Calculated properties

When FeKSe2 [#15] (+3% isotropic strain within the (001) plane) is calculated with PBE (remark: not the ground state), the volume is 29.1 Å³/atom.
When LaPd2 [#191] is calculated with PBEsol, the volume is 21.8 Å³/atom.
We ran CHGNet 0.3.0+D3(BJ) (machine-learned potential) on ordered Cd0.8Zn0.2Te [#44] (-1.5% isotropic strain within the (001) plane) and found that its volume is 33.2 Å³/atom.
When Mg2O3Zn [#164] (-2.4% isotropic strain within the (0001) plane) is calculated with MACE-MPA-0 (machine-learned potential), the volume is 9.5 Å³/atom.
We ran MACE-MPA-0 (machine-learned potential) on AlBN2 [#160] and found that its volume is 8.3 Å³/atom.
We ran rev-vdW-DF2 on F2NbP2Pt [#156] (1.5 GPa) and found that its volume is 16.3 Å³/atom.
When ZnNi2O4 [Fd-3m] (-2% biaxial strain in the (111) plane) is calculated with CHGNet 0.3.0 (machine-learned potential), the volume is 10.1 Å³/atom.
When AgCsMoS4 [#216] is calculated with PET-OMat-S (machine-learned potential), the volume is 44.9 Å³/atom.
When LiNbSe3 [R-3c] (at 16 GPa) is calculated with PBEsol, the volume is 18.4 Å³/atom.
When LiNaO [#129] (-2.4% isotropic strain within the (001) plane) is calculated with WC, the volume is 10.0 Å³/atom.
When CrN5Nb3Ta [#160] (4 GPa) is calculated with MACE-MPA-0 (machine-learned potential), the volume is 10.3 Å³/atom.
We ran r2SCAN on Hf2IrO8V [#35] and found that its volume is 11.3 Å³/atom.